Computed values

crystal	system	theory	remark	¹⁷O quadrupolar coupling constant C_Q [MHz]	asymmetry parameter of the nuclear quadrupole interaction
InGaZnO4 quenched into the amorphous state at 270 K ps⁻¹	O atom (bonded to 1 In and 2 Ga; 3.91 Å from the defect) at an O vacancy holding two H (charge +2; as one H on metal and a hydroxyl; the missing O was bonded to 3 Zn; nearest metals Zn at 1.8 Å, Zn at 2.2 Å, Zn at 2.5 Å, Zn at 3.2 Å and In at 3.7 Å)	r2SCAN	such values missed their lab check; a learned potential made the glass	4.64	0.49